Calculated properties

RbAgSeTe2 in C2/c was studied in r2SCAN meta-GGA (remark: without LO-TO splitting), where its highest-frequency Γ mode without LO–TO splitting equals 165 1/cm.
KCaBiI6 in P312 was studied in r2SCAN meta-GGA (remark: without LO-TO splitting), where its highest-frequency Γ mode without LO–TO splitting equals 178 1/cm.